InCu7 in Fm-3m, Fe on the Cu site (next to 10 Cu and 2 In), site fraction 1/28 | r²SCAN | density of states within about 0.4 eV of the Fermi level: 0.298 states/eV per atom | spin polarisation near the Fermi level: -13.52 % | largest spin moment on one atom: 2.941 μB
MgNaRb2F6 in Fm-3m | r²SCAN | density of states within about 0.4 eV of the Fermi level: 1.425 states/eV per atom
CuPt4Nb5 in P4/mmm, neutral missing Pt atom (site 1 of 2), 40-atom simulation cell | PBEsol | density of states within about 0.4 eV of the Fermi level: 0.778 states/eV per atom
calcium ruthenium trioxide in Pnma | PBEsol | density of states within about 0.4 eV of the Fermi level: 0.794 states/eV per atom
Sn2Zn3Pt2 in P63/mmc, Mg on the Sn site, site fraction 1/12 | HSEsol | density of states within about 0.4 eV of the Fermi level: 0.244 states/eV per atom
Nb5Si3 in P63/mcm, W substituting for Si, 8.33% W | HISS | density of states within about 0.4 eV of the Fermi level: 0.406 states/eV per atom
TiLaSb2 in P4/nmm | r2SCAN+SOC | density of states within about 0.4 eV of the Fermi level: 0.677 states/eV per atom
Mg4IrNiIn2 in P-6m2 | rMS-RPBEl | density of states within about 0.4 eV of the Fermi level: 0.473 states/eV per atom
PdFe3Ti4 in P4/mmm | LDA | density of states within about 0.4 eV of the Fermi level: 1.018 states/eV per atom | spin polarisation near the Fermi level: 10.39 % | largest spin moment on one atom: 0.459 μB
Pt6HfSc in P4/mmm, neutral Hf antisite on the Sc site, 32-atom simulation cell | SOGGA | density of states within about 0.4 eV of the Fermi level: 0.404 states/eV per atom
Fe2ScBa3O9 in P-3m1, neutral missing Ba atom (site 2 of 2), 30-atom simulation cell | PBEsol | density of states within about 0.4 eV of the Fermi level: 0.278 states/eV per atom | spin polarisation near the Fermi level: -31.87 % | net spin moment of the cell: 12 μB | largest spin moment on one atom: 2.161 μB
Zn4AgCu3Li in Imm2 | PBEsol | density of states within about 0.4 eV of the Fermi level: 0.267 states/eV per atom | energy of mixing from LiAg4Zn4 and LiCu4Zn4 in the I4/mmm structure: 17.33 meV/atom
GaZnCu6 in P-6m2 | r2SCAN+D3(BJ)-ATM | density of states within about 0.4 eV of the Fermi level: 0.278 states/eV per atom
Nb2AlC in Cm | HSE03 (remark: doubtful: the average over energy may be far from the value at the Fermi level itself, and can even change the other way) | density of states within about 0.4 eV of the Fermi level: 0.303 states/eV per atom
Ni7IrGeSi7 in Pm, Zn on the Ni site (site 7 of 7), site fraction 1/14 | r²SCAN | density of states within about 0.4 eV of the Fermi level: 0.288 states/eV per atom
AlCu2Ag in P4mm, neutral missing Al atom, 32-atom simulation cell | MS-PBEl | density of states within about 0.4 eV of the Fermi level: 0.283 states/eV per atom
ordered Sr0.5Ca0.5Pd2In in P-6m2, neutral Ca antisite on the Sr site, 32-atom simulation cell | HISS | density of states within about 0.4 eV of the Fermi level: 0.387 states/eV per atom
W3TaS2Se6 in P-6m2, neutral Se antisite on the S site, 48-atom simulation cell | rVV10 | density of states within about 0.4 eV of the Fermi level: 0.192 states/eV per atom
Cu3SbS4 in Pmn21, In substituting for Sb, 1 in 4 | WC | density of states within about 0.4 eV of the Fermi level: 0.397 states/eV per atom
ordered Hf0.75Ti0.25WAs2 in Cm | MGGAC | density of states within about 0.4 eV of the Fermi level: 0.359 states/eV per atom
Sn3Ge3Si4 in Cm, P substituting for Ge (next to 1 Ge, 1 Si and 2 Sn), 1 in 9 | PBEsol | density of states within about 0.4 eV of the Fermi level: 0.222 states/eV per atom
PtRh2 in P-3m1, neutral Pt antisite on the Rh site, 27-atom simulation cell | PBEsol | density of states within about 0.4 eV of the Fermi level: 1.504 states/eV per atom
Sc2AsTe in R-3m, Br substituting for Te, 1 in 7 | r²SCAN | density of states within about 0.4 eV of the Fermi level: 0.473 states/eV per atom
GaZn5Mn2 in Pbam, neutral missing Zn atom (site 3 of 3), 32-atom simulation cell | HSE06 | density of states within about 0.4 eV of the Fermi level: 0.328 states/eV per atom | spin polarisation near the Fermi level: -34.71 % | net spin moment of the cell: 28.49 μB | largest spin moment on one atom: 4.030 μB
cupric oxide in P42/mmc, F on the O site, doped with 12.5% fluorine | r²SCAN | density of states within about 0.4 eV of the Fermi level: 0.607 states/eV per atom
Zn2Cu2Ca in I4/mmm, neutral missing Cu atom (6-fold site), 30-atom simulation cell | PBEsol | density of states within about 0.4 eV of the Fermi level: 0.456 states/eV per atom
W8TaZr3 in P3m1 | PBEsol | density of states within about 0.4 eV of the Fermi level: 0.556 states/eV per atom | energy of mixing from TaW2 and ZrW2 in the P63/mmc structure: -8.236 meV/atom
Pt3Si in Pnma, Zn on the Pt site (site 2 of 2), site fraction 1/24 | LDA | density of states within about 0.4 eV of the Fermi level: 0.338 states/eV per atom
Cu5Sc4Mg in P4/mmm, neutral missing Mg atom, 40-atom simulation cell | r²SCAN | density of states within about 0.4 eV of the Fermi level: 0.689 states/eV per atom
Nb5Se4 in I4/m, Cl on the Se site, site fraction 1/12 | SG4 | density of states within about 0.4 eV of the Fermi level: 0.540 states/eV per atom
Zr5HfSi3 in Amm2 | PBEsol | density of states within about 0.4 eV of the Fermi level: 0.750 states/eV per atom | shear modulus (Hill average): 76.10 GPa | Young's modulus (Hill average): 192.4 GPa | highest zone-centre vibration of the computed cell: 410.1 cm⁻¹ | energy of mixing from Hf2Si and Zr2Si in the P-62m structure: -12.20 meV/atom | Poisson's ratio (Hill average): 0.264
Ir3ZrB4 in P63/m, Hf on the Zr site, doped with 25% hafnium | BEEF-vdW | density of states within about 0.4 eV of the Fermi level: 0.273 states/eV per atom